HISS run on interstitial fluorine in amorphous InGaZnO₄ quenched at 3 K/ps, fluoride when the charge is -1, with F bonds of 2.01 Å to Zn, 2.10 Å to In and 2.44 Å to a second Zn, Fermi level at the CB minimum, μ_F taken from ½F₂ (remark: a learned potential made the glass; not checked against measurements; one site in one model) finished: E_f (q = -1) = -3.90 eV
r2SCAN+rVV10//rev-vdW-DF2 run on Ru(C2H4)F4 adsorbed on Ru(0001) (remark: the same calculation in rev-vdW-DF2 missed its lab check; some starts fell apart, so it may be short-lived) finished: reaction energy to form it from solid ruthenium and gaseous CH₄, HF and H₂ = 0.48 eV
optB88-vdW//rev-vdW-DF2 run on MoI₂ adsorbate on Mo(321) (remark: the same calculation in rev-vdW-DF2 missed its lab check; some starts fell apart, so it may be short-lived) finished: formation energy referenced to solid Mo and gas-phase HI and H₂ = -4.99 eV
rev-vdW-DF2 run on BNB adsorbate on Ir(111) (remark: this method missed its lab check) finished: formation energy referenced to gas-phase BH₃, NH₃ and H₂ = -2.99 eV